Task: estimate the optB88-vdW//rev-vdW-DF2 result for the MoO₂I/Mo(111) adsorption system (remark: the same calculation in rev-vdW-DF2 missed its lab check on binding energies; a pose with a barely broken bond is lower; some starts fell apart, so it may be short-lived).
Answer: harmonic Gibbs free energy of adsorption at 10 Pa and 200 °C -5.46 eV, harmonic Gibbs free energy of adsorption at 10 Pa and 300 °C -5.15 eV and harmonic Gibbs free energy of adsorption at 10 Pa and 400 °C -4.84 eV

Task: estimate the optB88-vdW//rev-vdW-DF2 result for NiI₂ on the Ni/Si-terminated NiSi(010) surface (b < a < c setting) (remark: the same calculation in rev-vdW-DF2 missed its lab check on binding energies).
Answer: harmonic Gibbs free energy of adsorption at 10 Pa and 200 °C -2.93 eV, harmonic Gibbs free energy of adsorption at 10 Pa and 300 °C -2.65 eV and harmonic Gibbs free energy of adsorption at 10 Pa and 400 °C -2.38 eV

Q: What does rev-vdW-DF2 give for CH₃F on the Co/Si-terminated (110) surface of CoSi₂ (remark: this method missed its lab check on binding energies)?
A: The harmonic Gibbs free energy of adsorption at 10 Pa and 200 °C is 0.75 eV, the harmonic Gibbs free energy of adsorption at 10 Pa and 300 °C is 0.95 eV and the harmonic Gibbs free energy of adsorption at 10 Pa and 400 °C is 1.14 eV.

Task: estimate the RPBE//rev-vdW-DF2 result for AlBrI₂ adsorbed on Al-terminated D023-ZrAl₃(110) (remark: the same calculation in rev-vdW-DF2 missed its lab check on binding energies; some starts fell apart, so it may be short-lived).
Answer: harmonic Gibbs free energy of adsorption at 10 Pa and 200 °C -0.19 eV, harmonic Gibbs free energy of adsorption at 10 Pa and 300 °C 0.08 eV and harmonic Gibbs free energy of adsorption at 10 Pa and 400 °C 0.35 eV

Q: What does rev-vdW-DF2 give for CuCl adsorbed on Al/Cu-terminated η2-CuAl(001) (axes b < c < a) (remark: this method missed its lab check on binding energies)?
A: The harmonic Gibbs free energy of adsorption at 10 Pa and 200 °C is -2.32 eV, the harmonic Gibbs free energy of adsorption at 10 Pa and 300 °C is -2.08 eV and the harmonic Gibbs free energy of adsorption at 10 Pa and 400 °C is -1.84 eV.

Q: What does rev-vdW-DF2 give for RuO3 adsorbed on Al/Ru-terminated RuAl(110) (remark: this method missed its lab check on binding energies; some starts fell apart, so it may be short-lived)?
A: The harmonic Gibbs free energy of adsorption at 10 Pa and 200 °C is -3.97 eV, the harmonic Gibbs free energy of adsorption at 10 Pa and 300 °C is -3.69 eV and the harmonic Gibbs free energy of adsorption at 10 Pa and 400 °C is -3.41 eV.

Task: estimate the r²SCAN+rVV10//rev-vdW-DF2 result for Al(C₂H₅)₂Cl/NiAl(100) (Al-terminated) (remark: the same calculation in rev-vdW-DF2 missed its lab check on binding energies; some starts fell apart, so it may be short-lived).
Answer: harmonic Gibbs free energy of adsorption at 10 Pa and 200 °C -0.92 eV, harmonic Gibbs free energy of adsorption at 10 Pa and 300 °C -0.64 eV and harmonic Gibbs free energy of adsorption at 10 Pa and 400 °C -0.37 eV

Q: What does r²SCAN+rVV10//rev-vdW-DF2 give for Al(CH3CH(CH2)CH3)2(Me-amd) adsorbed on Al-terminated θ-CuAl2(001) (Me-amd: N,N'-dimethylacetamidinate) (remark: the same calculation in rev-vdW-DF2 missed its lab check on binding energies)?
A: The harmonic Gibbs free energy of adsorption at 10 Pa and 300 °C is -0.01 eV and the harmonic Gibbs free energy of adsorption at 10 Pa and 400 °C is 0.35 eV.